DFT results

BaLaAu3 in Cmcm, orthorhombic; r2SCAN; shear modulus G 20 GPa; Young's modulus (Y) 53 GPa
Sc4Ti4TeO16 in P-1; r2SCAN; shear modulus G 53 GPa; Young's modulus (Y) 139 GPa
TlPO4 (thallium(III) phosphate) in Pnma, orthorhombic; r2SCAN+rVV10; density 6.29 g/cm³; energy above the convex hull of competing phases -28 meV per atom; cohesive energy of the solid 4.66 eV/atom
alpha-germanium monoselenide in Pnma, orthorhombic; r2SCAN; density 5.08 g/cm³; energy above the convex hull of competing phases 36 meV per atom; cohesive energy of the solid 3.41 eV/atom [experiment: density 5.52 g/cm³ (orthorhombic), cohesive energy 642 kJ/mol (heats of formation)]
NaLiCaI4 in P2/m, monoclinic; r2SCAN; density 3.84 g/cm³; energy above the convex hull of competing phases 12 meV per atom; cohesive energy of the solid 3.00 eV/atom
In7HfGe7BO28 in P1, triclinic; r2SCAN; formation energy per atom -2.0 eV/atom
K2HgCdF6 in P21/c, monoclinic; r2SCAN+rVV10; shear modulus G 15 GPa; Young's modulus (Y) 41 GPa
Y11W12SbO48 in Cm, monoclinic; r2SCAN+U; density 7.25 g/cm³; energy above the convex hull of competing phases 89 meV per atom